First-principles data

When Cs₂RbPF₆ (space group Fm3̄m) is calculated with DFT-r2SCAN, the lowest ω_opt(Γ) (< 0 if imaginary) is -209.3 cm^-1, the average high-frequency dielectric constant is 2.457, the n_∞ (orientational average) is 1.567 and the optical anisotropy Δn (n_e − n_o) is 0.000. We ran r2SCAN+rVV10 on Si₃Ge₂Sn (space group I4̄m2) and found that its calculated direct band gap is 0.371 eV. When Mg₄ScAg (space group P4/mmm) is calculated with PET-MAD-S 1.6 (machine-learned potential) (remark: without LO-TO splitting), the ω_max(Γ) is 255 cm^-1. When Sc₂GaAlN₄ (space group P3m1) is calculated with DFT-PBEsol, the compression modulus is 164 GPa. When GaB₄P₄Sb (space group I4̄) is calculated with PET-OMat-S (machine-learned potential), the compression modulus is 122 GPa. When Fr2Na3Br5 (space group C2/m) is calculated with PET-MAD-S 1.6 (machine-learned potential), the formation enthalpy is -1.91 eV atom⁻¹. When LiSr₂CuO₄ (space group P4/mmm) is calculated with HSE03+SOC, the calculated energy band gap is 1.63 eV. We ran r2SCAN+D3(BJ) on B₂S₃ (space group Cmc2₁) (+0.5% axial strain in the [100] direction) and found that its lowest ω_opt(Γ) (< 0 if imaginary) is 163.4 cm^-1, its average high-frequency dielectric constant is 6.764 and its n_∞ (orientational average) is 2.601. We ran MACE-MPA-0+D3(BJ) (machine-learned potential) on Zn2SSe (space group R3m) (-1% biaxial strain in the (0001) plane) and found that its strain energy E_s is 1.909 meV/atom and its mean in-plane stress (negative in compression) is -1.470 GPa. When Ga₃AlBi₃N (space group Pmm2) is calculated with DFT-PBEsol, the mean density of states in a window of roughly ±0.2 eV centred on E_F is 0.324 states/eV per atom. We ran PET-MAD-S 1.6 (machine-learned potential) on ZnTiF₆ (space group Fm3̄m) ((001) in-plane biaxial strain of -1.5%) and found that its volume per atom is 14.2 Å³/atom. We ran sX-LDA on NO₂ (space group P1̄) (at a pressure of 2 GPa) and found that its calculated energy band gap is 3.93 eV. When Fe₃Sn₂Pb (space group P6̄m2) is calculated with PBEsol+SOC, the mean density of states in a window of roughly ±0.2 eV centred on E_F is 0.800 states/eV per atom, the maximum local spin moment is 2.267 Bohr magnetons and the maximum absolute local orbital moment is 0.079 Bohr magnetons. When Ti₄C₃Si (space group Pmm2) is calculated with DFT-PBEsol, the volume per atom is 12.1 Å³/atom. When Sc2Pt4ZnCd (space group Cmmm) is calculated with MACE-MPA-0 (machine-learned potential), the polycrystalline shear modulus in the Voigt-Reuss-Hill approximation is 57.43 GPa, the isotropic Young's modulus in the Voigt–Reuss–Hill (VRH) scheme is 153.4 GPa, the highest phonon frequency at q = 0 for the cell used in the calculation is 255.1 cm^-1, the mixing enthalpy with respect to I4/mmm ScPt₂Zn and I4/mmm ScPt₂Cd is 6.687 meV/atom, the Hill-averaged Poisson ratio is 0.336 and the v_L (polycrystal) is 4.230 km/s. We ran DFT-r2SCAN on BeZn₃Se₄ (space group Pm) (remark: without LO-TO splitting) and found that its ω_max(Γ) is 470 cm^-1.